Q: What does DFT (PBEsol) give for the (11-20) surface of ZnFeTe2 (P-3m1, No. 164) (d_slab = 8.3 Å) (remark: doubtful)?
A: The surface energy is 0.63 J/m2.